Calculated properties

With rev-vdW-DF2, we obtain for an ordered monolayer of the thiol C12H23F3S (R-SH → RS* + H*, R = 12,12,12-trifluorododecyl, H* on a surface anion) on (001) face of bare monoclinic HfO₂ (2.53 molecules/nm², 2 per cell) (remark: this kind of calculation missed its lab check; such changes were mostly too negative; includes a rearrangement of the surface) a change in work function on coating (the step in the vacuum level, with no band bending) of -0.30 eV.

With GGA-PBEsol, we obtain for Ar substituting for Ru at an ⟨a⟩-type edge dislocation on the prismatic plane in Ru (space group P6₃/mmc, hexagonal) (Burgers vector b = 1/3⟨11-20⟩, dislocation line ∥ [0001], glide plane (11̄00), defect spacing along the line 8.5 Å) a distance from Ar to its nearest atom (in the bulk) of 2.67 Å and a Löwdin charge of Ar (in the bulk) of 0.39 e.